Simulation summary

dissociative ionization of gas-phase AlFCl by electron impact to give AlF⁺ + Cl + 2e⁻ by PBE0-D3(BJ)//ωB97X-D3(BJ) (remark: not checked against measurements) => Eth (thermochemical, 0 K) 12.59 eV
rearranged form of bare monoclinic HfO2(001), after replacing 0.9 O per nm² by 2 F each, reaction O(surface) + F2(g) → 2 F(surface) + 1/2 O2(g), 1.05 nm² cell by r²SCAN+rVV10 (remark: not checked against measurements; a rebuilt layer, which a real surface needn't reach) => coverage-averaged reaction energy, 0 → this coverage -6.26 eV
InP(110) slab with 2.0 HBr per nm² adsorbed on its originally bare surface, reaction HBr(g) → HBr(surface, split or whole), 1.47 nm² supercell by rev-vdW-DF2//r²SCAN+rVV10 (remark: r2SCAN+rVV10 missed its lab check on metals) => coverage-averaged reaction energy, 0 → this coverage -1.67 eV, ΔEr averaged over the coverage interval starting at 0.7 nm⁻² and ending at this coverage -1.72 eV
gas-phase ion-pair formation e⁻ + InMe2(NC4H8) → InMe2⁻ + NC4H8⁺ (rearranged) + e⁻, ligand: pyrrolidino by ωB97M-V//ωB97X-D3(BJ) (remark: not checked against measurements) => Eth (thermochemical, 0 K) 6.61 eV
InGaZnO4 (P2/m), vacancy–aluminum defect pair (V_{Zn}–Al_{Ga}), Ga and Zn ordered in rows, charge -1, spin 1/2, about C1 symmetry, nucleus: Ga with 4 O at 1.83 to 1.89 Å, 2.39 Å from the atom with the most spin by DD-PBE0 on HSE06 geometries (remark: this charge is never the stable one; the isotropic part lacks core polarization) => ⁶⁹Ga isotropic hyperfine coupling -55.4 MHz, ⁶⁹Ga anisotropic hyperfine parameter b (A∥ = a + 2b) 1.08 MHz
amorphous In-Ga-Zn oxide (In:Ga:Zn = 1:3:2), O atom (bonded to 2 Ga and 1 Zn at 1.84 to 2.05 Å), defect-free, quenched sample 4 by DFT-r2SCAN (remark: such values missed their lab check; a learned potential made the glass) => C_Q(¹⁷O) 6.44 MHz, electric-field-gradient (EFG) asymmetry η 0.23
gas-phase ligand exchange Ni(CH2CHCH2)Cp + AlCl3 → Ni(CH2CHCH2)Cl + AlCpCl2 by transition-state theory with Eckart tunneling on PW6B95-D3(BJ)//ωB97X-D3(BJ) (remark: not checked against measurements; in ωB97M-V at 300 °C it's limited by the products' separation, so only an upper bound; overstated, as the saddle lies below the reactants) => log₁₀[k∞(100 °C)/(cm³ molec⁻¹ s⁻¹)] -20.2, log₁₀[k∞(200 °C)/(cm³ molec⁻¹ s⁻¹)] -17.5, log₁₀[k∞(300 °C)/(cm³ molec⁻¹ s⁻¹)] -15.8, log₁₀[k∞(400 °C)/(cm³ molec⁻¹ s⁻¹)] -14.6
alpha-Al2O3, gold dopant on an aluminum site (Au_{Al}), charge-state-specific ground-state geometry by DFT-r2SCAN (remark: not checked against measurements) => (0/−) level relative to the valence band maximum 3.07 eV, pressure derivative of the (0/-1) level position above the valence-band maximum 15 meV/GPa, d(EC − ET)/dp, 0/-1 level 34 meV/GPa
free-standing (100) slab of tetragonal (P42/nmc) Hf0.5Zr0.5O2 with 8 cation layers, hkl relative to a 3.6 Å × 3.6 Å × 5.2 Å cell, alternating Hf and Zr cation planes, each surface covered with 2 H2O per 37 Å² cell by r²SCAN+rVV10 (remark: not checked against measurements) => percentage change from bulk in the separation of cation layers 1 and 2 (labelled from the surface inwards, mean of upper and lower faces) -17.2 %, percentage change from bulk in the separation of cation layers 2 and 3 (labelled from the surface inwards, mean of upper and lower faces) 12.2 %, percentage change from bulk in the separation of cation layers 3 and 4 (labelled from the surface inwards, mean of upper and lower faces) -6.4 %, percentage change from bulk in the separation of cation layers 4 and 5 (labelled from the surface inwards, mean of upper and lower faces) 5.7 %
MoSi2 (I4/mmm), tungsten dopant on a molybdenum site (W_{Mo}) by r²SCAN + defect scattering theory (remark: not checked against measurements; only the initial slope, as a whole at.% may add far less; spin-orbit coupling would change it) => Tr(Δρ0)/(3c) (c → 0) 0.594 μΩ cm per at.%, specific residual resistivity along the a axis (dilute limit) 0.783 μΩ cm per at.%, c-axis residual resistivity per atomic percent in the dilute limit 0.218 μΩ cm per at.%
LuRuB4 (Pbam), r2SCAN structure, axes c < a < b by LAK + Boltzmann transport with a constant mean free path (remark: the same calculation in r2SCAN missed its lab check) => apparent carrier density 1/(e·abs(⟨RH⟩)) at 295 K 0.976 ×10²² cm⁻³, 295 K Hall mobility per nm of MFP 2.05 cm²/Vs
the gas-phase reaction GeMe3(acac) → GeMe2(acac) + Me, acac: acetylacetonato by a collision-limit estimate on ωB97M(2)//PBE0-D3(BJ) (remark: not checked against measurements) => log10(k∞,max/s⁻¹) at 200 °C -9.9, log10(k∞,max/s⁻¹) at 300 °C -5.1, log10(k∞,max/s⁻¹) at 400 °C -1.7
gas-phase dissociative electron attachment e⁻ + n-C3F7I → CF3CF2CFI + F⁻, parent molecule: heptafluoro-1-iodopropane by ωB97M-V//ωB97X-D3(BJ) (remark: not checked against measurements) => Eth (thermochemical, 0 K) 1.51 eV
the reaction CH2NCHC* → CHNCHC* + H* on Co/Si-terminated CoSi(100) by rev-vdW-DF2 (remark: not checked against measurements) => reaction energy for separately adsorbed reactants and products 0.17 eV
cubic GaP, interstitial cobalt (Co_{i}), best-case growth conditions for incorporation, μ_Co = -0.28 eV with the elemental standard state as zero by r²SCAN with HSE06 band edges (remark: a lower state may be missing; the defect may not keep this charge in a larger cell; an unsure finite-size correction; not checked against measurements) => charge-state +3 formation energy (EF at the VB maximum) 2.23 eV
Cl substituting for Si at the coincidence interface of tetragonal MoSi2(110) with Si-terminated 3C-SiC(111), one solute per 0.71 nm² of interface, lattice-matched at 4:9 surface cells with a 0.1° twist, mismatch strain of -2% and -2.3% taken up by SiC by DFT-PBEsol (remark: not checked against measurements; an idealized interface, with no sites tried inside the SiC) => energy change on moving the solute from a substitutional site in bulk MoSi2 to the most stable segregation site -2.77 eV
SiMe3Cl adsorbed on bare rutile TiO2(110), coverage 0.87 per nm², intact by rev-vdW-DF2//r²SCAN+rVV10 (remark: not checked against measurements; depends on the slab's thickness; at best metastable, as a reacted form is lower in r2SCAN+rVV10) => binding energy to the surface (negative if bound) -0.78 eV
gas-phase reaction HfI4 + SiF(OSiH3)3 → HfFI3 + SiI(OSiH3)3, second reactant: a molecular model of a fluoride; surface modeled: silica by PBE0-D3(BJ)//ωB97X-D3(BJ) (remark: not checked against measurements; another of the model's groups binds in the highest saddle, which may lie too low) => enthalpy barrier at 298 K with respect to the free reactants on the singlet potential energy surface 48.5 kJ mol⁻¹
YSi (Cmcm), off-center Cl on Si's site by DFT-r2SCAN (remark: not checked against measurements) => ΔEf relative to the most stable Cl site (Y-rich limit set by E_f = 0 for a native defect) 0.00 eV, ΔEf relative to the most stable Cl site (Si-rich limit set by E_f = 0 for a native defect) 1.18 eV, defect formation energy relative to the lowest-energy Cl site, with chemical potentials halfway between their extremes 0.00 eV
trivalent silicon defect bonded to three Si atoms near the interface of ZrO2/SiO2 on Si(001), 0.6 Å deep in Si, interface 1, top SiO2/Si(001) interface by TASK (remark: one site in one model; the same calculation in HSE06 failed its lab check) => 0/-1 trap level above the silicon valence band edge 0.51 eV
the aqueous cleavage of the Si-O bond of Si(OSiH3)F2-OSiH3 (a cluster model of SiO2) by H3PO4, 3 further explicit waters, etchant at 1 mol/L, associative path by ωB97M-V/SMD//B3LYP-D4 (remark: this method missed its lab check) => E_elec(RC) rel. to isolated reactants -45.6 kJ mol⁻¹, ΔE_elec of TS1 (Si-O formation) vs. separated reactants -44.3 kJ mol⁻¹, electronic energy of intermediate 1 (adduct) referenced to the infinitely separated reactants -39.6 kJ mol⁻¹, electronic energy of the transition state involving 2 hydrogen transfers (TS2) referenced to the infinitely separated reactants -18.1 kJ mol⁻¹, ΔEel(separated reactants → adduct IM2) -22.0 kJ mol⁻¹, relative electronic energy of TS3 (Si-O scission, separated reactants set to zero) -14.3 kJ mol⁻¹
the third intermediate in the aqueous cleavage of the Ge-N bond of Ge(OH)3-NH2 (a cluster model of the oxidised surface of a nitride of Ge) by H2O2 (keeping its O-O bond), 3 further explicit waters, etchant at 1 mol/L, associative path; at this point: adduct by ωB97M-V/SMD//B3LYP-D4 => bond order (Wiberg) of the Ge–N linkage to the departing fragment 0.46, IAO charge on the central Ge atom 1.65 e, q_IAO(leaving N) -0.74 e
bare Co(0001) surface, ordered monolayer of the thiol C4H10S (R-SH → RS* + ½ H2, R = butyl), coverage 5.44 molecules nm⁻², 2 per surface cell by BEEF-vdW on rev-vdW-DF2 geometries (remark: not checked against measurements; uncertain by about 0.2 μB) => change in spin moment of the ferromagnetic slab upon adsorption -0.3 μB per molecule
acidic Si–N hydrolysis (cluster: Si(OH)3-NHCH3, model for: SiCN, etchant: aq. H3O⁺), microsolvated by 3 extra waters, 1 mol/L etchant, associative route by ωB97M-V/SMD//B3LYP-D4 (remark: this method missed its lab check) => G(reactant complex) − G(separated reactants) at 25 °C -18.0 kJ mol⁻¹, Gibbs free energy change at 25 °C from the separated reactants to transition state 1 (Si-O bond-forming step) -10.8 kJ mol⁻¹, relative Gibbs energy of the intermediate adduct (25 °C, separated reactants taken as zero) -19.9 kJ mol⁻¹, Gibbs free energy of TS2 (Si–N bond cleavage with H transfer) relative to the separated reactants at 25 °C 14.8 kJ mol⁻¹, free energy of the product complex with respect to the isolated reactants at 25 °C -85.4 kJ mol⁻¹